Calculated properties

the reaction Rh(EtCp)(chd)* → Rh(EtCp)* + chd* on Rh(100), chd: 1,3-cyclohexadiene / r2SCAN+rVV10//rev-vdW-DF2 (remark: this method puts whole depositions too far uphill) / reaction energy relative to isolated adsorbed species, without coadsorbate interactions: -2.88 eV
Si–I bond scission in SiI* to give Si* and I* on Co/Si-terminated CoSi₂(110) / rev-vdW-DF2 (remark: not checked against measurements) / reaction energy relative to isolated adsorbed species, without coadsorbate interactions: 0.08 eV
reaction SiI₃OCH(CH₂N(CH₃)₂)(CH₃)* → SiI₂OCH(CH₂N(CH₃)₂)(CH₃)* + I* on Ni/Si-terminated NiSi(010) (axes b < a < c) / RPBE//rev-vdW-DF2 (remark: not checked against measurements; the surface itself rearranges; may include a sideways shift of the top layer, which this method favours) / reaction energy relative to isolated adsorbed species, without coadsorbate interactions: -1.28 eV
surface reaction SiH₄(ads) → SiH₃(ads) + H(ads) on Cp-covered Mo(110) (2.3 Cp nm⁻²), 1.75 nm² cell / rev-vdW-DF2 (remark: not checked against measurements; an adsorbed state may be short-lived; it may split as it lands) / reaction energy relative to isolated adsorbed species, without coadsorbate interactions: -0.44 eV